{"formula": "Pb5CuF12", "sg": "Amm2", "xc": "DFT (r2SCAN)", "mean atomic volume [A^3/atom]": 15.8}
{"formula": "manganese cobalt iridium silicide Mn2Co3IrSi2", "sg": "P-4m2", "xc": "DFT (r2SCAN)", "calculated energy gap [eV]": 0.00}
{"formula": "lanthanum manganese nitride LaMnN2", "sg": "C2", "xc": "DFT (r2SCAN)", "heat of formation [eV/atom]": -1.11}
{"formula": "InO(OH)", "sg": "Pmn21", "xc": "r2SCAN+rVV10", "magnetic moment [μB/atom]": 0.00}
{"formula": "VZr6SiC2", "sg": "Fm-3m", "xc": "DFT-PBE", "crystallographic density D_x [g/cc]": 5.89, "decomposition energy ΔE_d (compound minus competing phases) [meV per atom]": 277, "cohesive energy [eV/atom]": 6.64, "density of states at the Fermi energy [per eV per atom]": 0.47}
{"formula": "SrMgMn2Sn2 intermetallic", "sg": "P4/nmm", "xc": "DFT (r2SCAN)", "crystallographic density D_x [g/cc]": 4.89, "decomposition energy ΔE_d (compound minus competing phases) [meV per atom]": 59, "cohesive energy [eV/atom]": 3.06}
{"formula": "LaCu3Cr4O12", "sg": "Im-3", "xc": "r2SCAN+U", "magnetic moment [μB/atom]": 0.00}
{"formula": "RhP3H6", "sg": "R-3c", "xc": "hybrid DFT (HSE06)", "calculated minimum direct band gap [eV]": 2.17}